DFT results

In2AlP3 in P-3m1 was studied in GGA-PBEsol, where its lowest Γ-point phonon frequency excluding acoustic modes (imaginary reported as negative) equals 81.00 cm-1.
A sheet of CdCl2 was studied in GGA-PBE, where its lowest Γ-point phonon frequency excluding acoustic modes (imaginary reported as negative) equals 113.9 cm-1.
CdBeSSe in Cm, no. 8 was studied in PET-OMat-S (machine-learned potential), where its lowest Γ-point phonon frequency excluding acoustic modes (imaginary reported as negative) equals 43.08 cm-1.
InGaS2 in P-3m1, no. 164 was studied in PET-OMAD-S+D3(BJ) (machine-learned potential), where its lowest Γ-point phonon frequency excluding acoustic modes (imaginary reported as negative) equals 25.59 cm-1.
Within SevenNet-0 (machine-learned potential), Sn3Zr2TiO9 in Amm2, no. 38 is found to have a lowest Γ-point phonon frequency excluding acoustic modes (imaginary reported as negative) of -132.9 cm-1.
FeS (iron monosulfide) in P4/nmm, no. 129 (ε_biax = -0.8% in the (001) plane) was studied in LDA, where its lowest Γ-point phonon frequency excluding acoustic modes (imaginary reported as negative) equals 257.5 cm-1.
Within GGA-PBE, CsBaI3 in Pm-3m, no. 221 is found to have a lowest Γ-point phonon frequency excluding acoustic modes (imaginary reported as negative) of -26.03 cm-1, a relative permittivity εr (electronic contribution, averaged over directions) of 2.926, an orientationally averaged refractive index in the long-wavelength limit of 1.710 and an extraordinary minus ordinary refractive index of 0.000.
Within rev-vdW-DF2, PbO (plumbous oxide) in Pmn21, no. 31 (ε_biax = +0.8% in the (010) plane) is found to have a lowest Γ-point phonon frequency excluding acoustic modes (imaginary reported as negative) of 53.56 cm-1.
Within PET-OMat-S (machine-learned potential), NbWGe2Si2 in Amm2, no. 38 is found to have a lowest Γ-point phonon frequency excluding acoustic modes (imaginary reported as negative) of 133.9 cm-1.
Within WC, LaCu2In in Fm-3m (-4.5% uniaxial strain along [111], other dimensions held) is found to have a lowest Γ-point phonon frequency excluding acoustic modes (imaginary reported as negative) of 108.0 cm-1.
Within GGA-PBEsol, CuWO3 in Pm-3m, no. 221 (in the unit cell of LiWO3) is found to have a lowest Γ-point phonon frequency excluding acoustic modes (imaginary reported as negative) of -78.67 cm-1.
Within GGA-PBE, Ca2TiPbO6 in P4/mmm, no. 123 is found to have a lowest Γ-point phonon frequency excluding acoustic modes (imaginary reported as negative) of -222.9 cm-1.
SnGeSeTe in P4/mmm was studied in PET-OMAD-S (machine-learned potential), where its lowest Γ-point phonon frequency excluding acoustic modes (imaginary reported as negative) equals -116.8 cm-1.
Within MACE-MPA-0 (machine-learned potential), Mg2Co in P6222, no. 180 is found to have a lowest Γ-point phonon frequency excluding acoustic modes (imaginary reported as negative) of 18.31 cm-1.
Hg3S2Se in P3m1 was studied in GGA-PBE, where its lowest Γ-point phonon frequency excluding acoustic modes (imaginary reported as negative) equals 20.52 cm-1.
Co2Ag3Cu11 in P3m1, no. 156 was studied in EAM (force field), where its lowest Γ-point phonon frequency excluding acoustic modes (imaginary reported as negative) equals 14.56 cm-1.
Within r²SCAN, L12 HfRh3 is found to have a lowest Γ-point phonon frequency excluding acoustic modes (imaginary reported as negative) of 132.3 cm-1.
Within PET-OMAD-S+D3(BJ) (machine-learned potential), In2PCl in R3m, no. 160 is found to have a lowest Γ-point phonon frequency excluding acoustic modes (imaginary reported as negative) of 37.36 cm-1.
BaSnNb2O6 in P4/mmm was studied in MACE-MPA-0 (machine-learned potential), where its lowest Γ-point phonon frequency excluding acoustic modes (imaginary reported as negative) equals -36.51 cm-1.
Within GGA-PBE, an atomically thin sheet of InSe (indium(II) selenide) is found to have a lowest Γ-point phonon frequency excluding acoustic modes (imaginary reported as negative) of 34.38 cm-1.
W2CoGa in Fm-3m, no. 225 was studied in PET-OMat-S (machine-learned potential), where its lowest Γ-point phonon frequency excluding acoustic modes (imaginary reported as negative) equals 44.70 cm-1.
Within WC, AlTaO4 (aluminum orthotantalate) in Cmmm, no. 65 (strained +3.6% in shear between [100] and [001]) is found to have a lowest Γ-point phonon frequency excluding acoustic modes (imaginary reported as negative) of 98.17 cm-1.
Within MACE-MPA-0 (machine-learned potential), HfVO4 in Pmn21, no. 31 is found to have a lowest Γ-point phonon frequency excluding acoustic modes (imaginary reported as negative) of 80.69 cm-1.
Within GFN1-xTB (tight binding), Ga4SbP4As in R3m, no. 160 is found to have a lowest Γ-point phonon frequency excluding acoustic modes (imaginary reported as negative) of -36.44 cm-1.